DFT results

With r²SCAN, we obtain for Hf4SnSrBa2O12 [I4/mmm] (remark: doubtful: the cell and its end members may not have kept one structure) a mixing energy relative to BaSrHf2O6 and BaSnHf2O6 in the P4/mmm structure of -0.742 meV per atom.